formula; case; method; remark; quadrupole coupling C_Q of ¹⁷O [MHz]
amorphous InGaZnO4; O atom (bonded to 3 In and 1 Zn at 1.98 to 2.19 Å), defect-free, quenched sample 7; r²SCAN with semicore states; "such values missed their lab check; a learned potential made the glass"; -2.99